Within rev-vdW-DF2, a (10-10)-oriented surface of Al6Cu3Sr2 [P-62m, #189] (film thickness 20.1 Å) is found to have a workfunction of 3.21 eV.
A (010)-oriented surface of RuHf2Si2 [C2/m, #12] (film thickness 4.0 Å) was studied in HISS, where its workfunction equals 4.41 eV.
The (10-10) surface of Sc3GaO [P63/mmc] (10.5 Å film) was studied in PBEsol, where its workfunction equals 3.96 eV.
Within PBEsol, a (11-20)-oriented surface of Au2GeSb [R-3m, #166] (film thickness 4.0 Å) (remark: doubtful) is found to have a workfunction of 4.39 eV.
A (100)-oriented surface of Sn3Mg4 [Immm, #71] (film thickness 4.9 Å) was studied in r2SCAN, where its workfunction equals 3.93 eV.
A sheet of VSb3Se8 [R-3m] (1 layer) was studied in LDA, where its workfunction equals 5.52 eV.
Within N12, a (111)-oriented surface of In2Ni6N [Fm-3m, #225] (film thickness 17.3 Å) is found to have a workfunction of 4.47 eV.
A (001)-oriented surface of NiIr2 [Pnma, #62] (film thickness 11.8 Å) was studied in HISS, where its workfunction equals 5.17 eV.
A (100)-oriented surface of Nb2TaGe2 [P4/mbm, #127] (film thickness 10.2 Å) was studied in BEEF-vdW, where its workfunction equals 4.47 eV.
Within PBEsol, the (100) surface of ScPt2Si2 [P4/nmm] (5.8 Å film) is found to have a workfunction of 4.55 eV.
Within r2SCAN, a (001) film of Ti2As (thickness ≈ 14 Å) is found to have a workfunction of 3.08 eV.
Within PBEsol, a (10-11)-oriented surface of Al3Ga2 [R-3m, #166] (film thickness 7.5 Å) is found to have a workfunction of 4.25 eV.
A sheet of MoCu2Br6 [R-3, #148] (2-layer stack) was studied in LDA, where its workfunction equals 5.77 eV.
Within SG4, the (010) surface of BaIn [Cmcm] (18.7 Å film) is found to have a workfunction of 2.00 eV.
Within HSE06, a (101)-oriented surface of BiCu2Sc2 [P4/mbm, #127] (film thickness 6.7 Å) is found to have a workfunction of 3.01 eV.
Within MS-PBEl, a (11-20)-oriented surface of AlZnCuCa [R3m, #160] (film thickness 8.5 Å) is found to have a workfunction of 3.85 eV.